Computed values

- S-substituted GaAs (F-43m, As-site dopant fraction 6.25%, dopant concentration 1.4×10²¹ cm⁻³), periodically repeated neutral dopants, lattice constants fixed at the undoped r2SCAN values, no SOC: HSE06 on r²SCAN geometries (remark: not checked against measurements) impurity scattering potential for electrons (rms matrix element times cell volume) at q = 1.11 Å⁻¹ and 0.41 eV from the conduction band edge 55 eV Å³